{"formula": "SrAuCuGe2", "sg": "I-4m2", "xc": "PET-OMat-S (machine-learned potential)", "formation energy from the elements [eV per atom]": -0.43}
{"formula": "ordered Sn0.3125Ge0.25Si0.4375", "sg": "Pm", "xc": "optB86b-vdW", "remark": "doubtful: it includes the strain energy of another functional's geometry", "formation energy from the elements [eV per atom]": 0.15}
{"formula": "Mg3Ir2Ag", "sg": "P4/mmm", "case": "(110) surface, 11.2 Å film", "xc": "r²SCAN+rVV10", "surface energy σ [J/m²]": 1.81}
{"formula": "HfTiZr2Ni2Si6", "sg": "Cm", "xc": "r2SCAN", "average volume per atom [Å³/atom]": 15.6}
{"formula": "In2GaP2As", "sg": "I-4m2", "case": "(100) surface, 6.1 Å film", "xc": "MVS", "electron affinity (EA) [eV]": 4.70}
{"formula": "SrPdP", "sg": "P213", "case": "Co substituting for Pd, 1 in 8", "xc": "r2SCAN", "substitution energy [eV]": 0.96}
{"formula": "MnAgIn2Se3S", "sg": "Cm", "xc": "MACE-MPA-0 (machine-learned potential)", "average volume per atom [Å³/atom]": 27.9}
{"formula": "Ni31Si12", "sg": "P321", "case": "neutral Si vacancy (site 5 of 5), 43-atom supercell, Si-rich conditions", "xc": "r2SCAN", "E_form [eV]": 2.69}
{"formula": "CaYPd4Al2", "sg": "P-6m2", "case": "(11-20) surface, 10.8 Å film", "xc": "SevenNet-0 (machine-learned potential)", "surface energy σ [J/m²]": 1.04}
{"formula": "Sc2VO5", "sg": "I-4", "case": "In on the vanadium site (4-fold site), on 1 of 5 sublattice sites", "xc": "PBE0", "remark": "doubtful", "calculated widest band gap in the vicinity of the Fermi level [eV]": 2.217}
{"formula": "LaPt2SnP", "sg": "P4/nmm", "case": "(110) surface, 4.5-Å-thick slab", "xc": "PBEsol", "remark": "doubtful", "D(E) averaged from about 0.2 eV below to about 0.2 eV above E_F [states/eV per atom]": 0.679}
{"formula": "MgZr2N", "sg": "R3m", "case": "(11-20) surface, 6.5-Å-thick slab", "xc": "PBEsol", "surface energy σ [J/m²]": 1.74}